{"formula": "gas-phase reaction Se(OMe)2 → Se(OMe) + OMe", "xc": "ωB97M(2)//PBE0-D3(BJ)", "remark": "not checked against measurements", "bond dissociation enthalpy, ΔH_298 [kJ mol⁻¹]": 246.0}
{"formula": "amorphous InGaZnO_x (In/Ga/Zn molar ratio 1/2/1)", "case": "metal with a share of the trapped electrons at interstitial H (charge -1; with two electrons trapped on metals)", "xc": "LAK ΔSCF on r2SCAN geometries", "remark": "not checked against measurements; a learned potential made the glass; without the cell's charged background, about 0.2 eV higher per unit of positive charge; some sites may ionize in a larger cell; most sites include a lasting rearrangement of the glass; most sites are probably less stable than at charge +1", "mean In 3d binding energy of the 5 sites bound to 3 O minus that of all In atoms in the defect-free film [eV]": -0.27, "mean In 3d binding energy of the 7 sites bound to 4 O minus that of all In atoms in the defect-free film [eV]": -0.50}
{"formula": "bare Ir(111)", "case": "Cl atom (in BCl2; bonded to B, and to Ir of the surface) of the adsorbed product of the step BCl3 → BCl2* + Cl*, coverage 0.98 per nm²", "xc": "r2SCAN on r2SCAN+rVV10 geometries", "remark": "the product may have lower forms", "Cl Bader charge (ground state) [e]": -0.54, "Bader charge on core-ionised Cl, counting the hole's positive charge [e]": -0.03, "gain in QTAIM electron population of the adsorbate due to the core hole (exaggerates the charge transfer)": 0.70}
{"formula": "polar orthorhombic (Pca21) HfO₂ with Sn on 3.12% of the cation sites", "case": "stress-free, Hf₃₁SnO₆₄ SQS supercell, one configuration", "xc": "r2SCAN+rVV10", "Sn effective coordination number": 6.6, "mean interatomic distance from Sn to its bonded neighbors [Å]": 2.118, "Hf effective coordination number": 6.8, "mean interatomic distance from Hf to its bonded neighbors [Å]": 2.132, "O effective coordination number": 3.4, "mean interatomic distance from O to its bonded neighbors [Å]": 2.130}
{"formula": "amorphous SiO₂ with 4.1 OH/nm²", "case": "band of the antisymmetric Si-O stretch of O bonded to two Si (the higher in wavenumber of 2 such; one mode per cell) at the reacting site after the step O-H* + O-SiCl3* → (O)2SiCl2* + HCl (earlier: SiCl4 binds at O-H and loses Cl as HCl), simulation cell of 1.5 nm²", "xc": "rev-vdW-DF2", "remark": "such values missed their lab check in r2SCAN+rVV10; one small patch, and a learned potential made the glass; the product may have lower forms", "ω_harm [cm-1]": 1011}
{"formula": "H interstitial in amorphous In₂O₃", "xc": "r2SCAN + transition-state theory", "remark": "a learned potential made the glass; the activation energy is too high, to judge by measurements", "standard deviation over samples of E_a for defect diffusion, charge state +1, T from 100 to 400 °C [eV]": 0.13}
{"formula": "amorphous In-Zn oxide (In:Zn = 1:5)", "case": "In atom (bonded to 5 O; 3.81 Å from the defect) at an O vacancy holding two H (charge 0; as two H on metals; the missing O was bonded to 3 In; nearest metals In at 2.0 Å, In at 2.3 Å, In at 2.8 Å, Zn at 3.5 Å and Zn at 3.6 Å)", "xc": "r2SCAN", "remark": "such values missed their lab check, which had only other elements; a learned potential made the glass", "¹¹⁵In quadrupolar coupling constant C_Q [MHz]": -120, "asymmetry parameter of the nuclear quadrupole interaction": 0.56}
{"formula": "reaction HiPr-amd* → iPr-amd* + H* on Co/Si-terminated CoSi(100)", "case": "HiPr-amd: N,N'-diisopropylacetamidine, iPr-amd: N,N'-diisopropylacetamidinate", "xc": "rev-vdW-DF2", "remark": "this method missed its lab check", "activation barrier relative to the adsorbed reactant [eV]": 0.63, "transition-state energy referenced to the vapor-phase reactant [eV]": -1.31}
{"formula": "gas-phase dissociative ionization e⁻ + Ru(allyl)(CO) → Ru(CO)⁺ + allyl + 2 e⁻", "xc": "CCSD(T)//ωB97X-D3(BJ)", "remark": "not checked against measurements; a large triples correction", "0 K thermochemical threshold energy [eV]": 10.54}
{"formula": "the reaction chd* → cyclo[CH2CHCHCHCHCH]* + H* on Si-terminated hexagonal MoSi2(10-11)", "case": "chd: 1,3-cyclohexadiene", "xc": "harmonic transition-state theory on r2SCAN+rVV10//rev-vdW-DF2", "remark": "the same calculation in rev-vdW-DF2 missed its lab check on barriers", "lg(k_fwd/s⁻¹) at 200 °C": 1.7, "lg(k_fwd/s⁻¹) at 300 °C": 3.7, "lg(k_fwd/s⁻¹) at 400 °C": 5.1, "common logarithm of the rate constant of the back reaction in s⁻¹ per site, at 300 °C and unit coverages": 5.3, "reactive sticking coefficient at 300 °C (log10)": -0.3}
{"formula": "the gas-phase dissociative electron attachment e⁻ + SbO2F → SbO2⁻ + F", "xc": "B2GP-PLYP-D3(BJ)//ωB97X-D3(BJ)", "remark": "not checked against measurements", "0 K thermochemical threshold energy [eV]": 0.12}
{"formula": "polar Pca2₁ phase of Hf₀.₅Zr₀.₅O₂ with 6.25 cat.% Sc and compensating vacancies on 1.56% of O sites", "case": "Hf₁₅Zr₁₅Sc₂O₆₃ SQS supercell, one configuration, matched to the polar phase's (001) plane at -1% biaxial strain, own lowest-energy orientation", "xc": "HSE06 on r2SCAN+rVV10 geometries", "remark": "not checked against measurements", "calculated bandgap (counting any defect levels) [eV]": 5.03}
{"formula": "Sc on the Al site at the coincidence interface between Al₃Sc(111) and Ta-terminated TaN(0001) in the WC structure", "case": "antisite substitution for Al at a distance of 1.1 Å from the interface plane, one antisite per 0.87 nm², 1:4 surface-cell coincidence, 0° rotation, strain on TaN -1.6% and -1.6%", "xc": "r2SCAN", "remark": "not checked against measurements; an idealized interface, with no sites tried inside the TaN", "segregation energy relative to a substitutional site in bulk Al₃Sc (negative = favorable segregation) [eV]": 0.13}
{"formula": "interstitial H in amorphous In-Ga oxide (In:Ga = 3:1)", "case": "charge -1, with H bonded to In at 1.77 Å, In at 2.37 Å, and 2.67 Å from the nearest O", "xc": "r2SCAN", "remark": "a learned potential made the glass; this method's wavenumbers just missed their lab check", "highest hydrogen mode frequency, harmonic [cm-1]": 1637, "Bader charge on H [e]": -0.40}
{"formula": "the gas-phase dissociative ionization e⁻ + Co(CO)(NO)(N2) → Co(NO)(N2) + CO⁺ + 2 e⁻", "xc": "PBE0-D3(BJ)//ωB97X-D3(BJ)", "remark": "not checked against measurements", "0 K thermochemical threshold energy [eV]": 15.48}
{"formula": "reaction in which H₂O₂ in water oxidizes the germanium–silicon bond of the SiGe model cluster Ge(OH)₂F-SiH₃", "case": "stepwise oxidation mechanism, 3 additional explicit waters, etchant concentration 1 mol/L", "xc": "PBE0-D3(BJ)/SMD//B3LYP-D4", "remark": "this method missed its lab check; no saddle was found, so a constrained structure stands in for it", "Gibbs free energy of the first transition state (Si-O bond formation) relative to the separated reactants at 25 °C [kJ mol⁻¹]": 33.2}